Calculated properties

cubic perovskite strontium hafnate was studied in HSE06@PBE, where its calculated band gap equals 5.59 eV. In the lab, SrHfO3 (Pm-3m) shows a band gap of 6.1 eV (cubic perovskite).
Ti3MoAl8 in Amm2 (+1.5% uniaxial strain along [100], other dimensions held) was studied in TPSS, where its density of states within about 0.4 eV of the Fermi level equals 0.558 states/eV per atom.
trigonal In2NP in P3m1 was studied in PBE, where its formation energy equals 0.10 eV/atom.
rhombohedral Ga5Al2PAs6 in R3m was studied in PBEsol, where its hole mass (harmonic mean over directions) equals 0.126 m_e.
Within r²SCAN, cubic platinum silicide in Fm-3m is found to have a density of states within about 0.2 eV of the Fermi level of 0.393 states/eV per atom, a mean Fermi velocity of 10.08 10⁵ m/s and an energy relative to the Pnma structure of 385.6 meV/atom.
Within rVV10, hexagonal MoReTe4 in P-6m2 (at 3 GPa) is found to have a volume of 25.1 Å³/atom.
Within PBEsol, YScInN3 in P3m1 is found to have a bulk modulus of 185 GPa.
orthorhombic Mg2TlAlCl8 in Cmmm (at 1.5 GPa) was studied in PBEsol, where its lattice constant a equals 8.087 Å, its lattice constant b equals 8.646 Å, its lattice constant c equals 7.986 Å, its density equals 3.352 g/cm³, its mean distance to the nearest neighbour equals 2.420 Å and its shortest distance from Cl to its first shell of neighbours equals 2.280 Å.
Within PBEsol, tetragonal NaLaSn2O6 in P4/mmm is found to have an elastic constant C33 of 295.3 GPa, an elastic constant C44 of 63.25 GPa, a Poisson's ratio (Hill average) of 0.286, a longitudinal speed of sound in a polycrystal of 6.531 km/s, a transverse speed of sound in a polycrystal of 3.575 km/s and an elastic Debye temperature of 502.3 K.
Within PBEsol, defect chalcopyrite mercury gallium selenide (+1.5% uniaxial strain along [001], other dimensions held) (remark: doubtful) is found to have a static dielectric constant of 13.5.
Pt3NiCu8 in Pmmm (+0.75% uniaxial strain along [100]) was studied in MACE-MPA-0 (machine-learned potential), where its volume equals 12.9 Å³/atom.
A sheet of Al3TeSeS was studied in HSE06@PBE, where its ionization energy equals 6.11 eV.
Sc3AlN4 in Pm (+2% uniaxial strain along [100]) was studied in CHGNet 0.3.0 (machine-learned potential) (remark: doubtful), where its energy relative to the unstrained cell equals 3.212 meV/atom and its uniaxial stress, positive in tension equals 3.073 GPa.
orthorhombic TaW7N8 in Fmm2 was studied in PBEsol, where its formation energy equals -0.43 eV/atom.
ZnCd3Te4 in P-43m was studied in PBE, where its hole mass (harmonic mean over directions) equals 0.152 m_e.
Within r²SCAN, orthorhombic WMo2 in Fmmm (+2% biaxial strain in the (100) plane) is found to have a density of states within about 0.2 eV of the Fermi level of 0.506 states/eV per atom, a mean Fermi velocity of 7.677 10⁵ m/s, an energy relative to the unstrained cell of 22.36 meV/atom and a mean in-plane stress, positive in tension of 11.00 GPa.
Within PBE, Cu2CdMnCl6 in R3 (remark: doubtful) is found to have a hole mass (harmonic mean over directions) of 1.666 m_e.
monoclinic Ag5CuSn2 in Pm (-1% uniaxial strain along [001]) was studied in LDA, where its volume equals 16.9 Å³/atom.
Within PBEsol, orthorhombic YMnCo in Imma (+2% biaxial strain in the (001) plane, other dimensions held) is found to have a mean distance to the nearest neighbour of 2.652 Å, a shortest distance from Co to its first shell of neighbours of 2.533 Å and a longest distance from Co to its first shell of neighbours of 3.038 Å.
Within PET-OMat-S (machine-learned potential), monoclinic Bi3V3N8 in Pm (-0.8% uniaxial strain along [100]) is found to have a volume of 16.3 Å³/atom.
Within PBE, trigonal TaSi7C4Ge4 in P3m1 is found to have a density of states within about 0.4 eV of the Fermi level of 0.302 states/eV per atom.
monoclinic Ga5AlP5As in Cm (+0.5% biaxial strain in the (001) plane) was studied in LDA (remark: doubtful), where its mean electron effective mass equals 0.24 m_e.
BaNbSb2 in I4/mmm was studied in PBEsol, where its bulk modulus equals 59 GPa.
Within HSEsol, monoclinic manganese(II) chloride in C2/m is found to have a calculated band gap of 4.86 eV.
Within PBE, LiCdPO4 in I-4 (+1.6% biaxial strain in the (110) plane, other dimensions held) is found to have a calculated band gap of 3.05 eV.
tetragonal zirconium nitride in I4/mmm (at 10 GPa) was studied in r²SCAN, where its density of states within about 0.4 eV of the Fermi level equals 0.293 states/eV per atom.
Within r²SCAN+rVV10, Be in P63/mmc (+1.6% biaxial strain in the (0001) plane) (remark: without LO-TO splitting) is found to have a highest zone-center phonon frequency of 706 cm-1.
Within HSEsol, trigonal Nd2S2Te in P-3m1 is found to have a calculated band gap of 1.96 eV.
Within LDA, 2H-silicon carbide in P63mc (started as wurtzite) is found to have a calculated band gap of 2.18 eV. When SiC (P63mc) is measured, the band gap is 3.3 eV (2H, 298 K, indirect, approximate).
SnSi2 in I-4m2 was studied in PBE, where its lattice constant a equals 4.141 Å, its lattice constant c equals 17.64 Å, its density equals 3.841 g/cm³, its mean distance to the nearest neighbour equals 2.512 Å and its shortest distance from Sn to another atom equals 2.590 Å.
orthorhombic PZT 50/50 in Amm2 (+3% biaxial strain in the (001) plane) was studied in PBEsol, where its calculated smallest direct gap equals 2.629 eV.
Within revPBE, orthorhombic lithium sulfate in Cmcm is found to have a hole mass (harmonic mean over directions) of 2.319 m_e.